Calculated properties

formula & method & remark & result \\
\hline
TaSi2 on a Si(110) substrate, with interfacial Te & r2SCAN with HSE06 band edges & this method failed its lab check & ΦBn 0.23 eV; ΦBp 0.89 eV \\
Ta(110) (Im-3m)/ZnSnP2(110) (I-42d) interface & r2SCAN+rVV10 & - & minimum distance across the interface d_min 2.41 Å; interface dipole barrier 0.06 eV \\
Ti(10-11) (P6_3/mmc)/BaTiO3(100) (P4mm) interface & r2SCAN+rVV10 & this method failed a lab check: work of separation & interface separation energy 3.33 J m-2 \\
Th(100) (Fm-3m)/PrOBr(001) (P4/nmm) interface & r2SCAN+rVV10 & - & minimum distance across the interface d_min 3.07 Å; interface dipole barrier -0.01 eV \\
I-42d SiO2(001) on P-4m2 Ga2AsP(001) [zincblende (100)] & r2SCAN+rVV10 with HSE06 band edges & - & valence band step from Ga2AsP to SiO2 -4.63 eV; conduction band step from Ga2AsP to SiO2 1.43 eV \\
MoNi4 on a Ga2AsP(001) substrate & r2SCAN with HSE06 band edges & this method failed its lab check & ΦBn 1.17 eV; ΦBp 0.63 eV \\
Li3TaO4(001) (C2/c)/TmOI(001) (P4/nmm) stack & r2SCAN+rVV10 with HSE06 band edges & 4f levels left out & valence band step from TmOI to Li3TaO4 -0.85 eV; conduction band step from TmOI to Li3TaO4 1.29 eV \\
Al2O3(0001) (R-3c)/WN(0001) (P-6m2) interface & r2SCAN+rVV10 & an idealized interface; this method failed its lab check & high-frequency (clamped-ion) inverse interface capacitance -1.0 m²/F; added EOT (electronic response only) -0.3 Å \\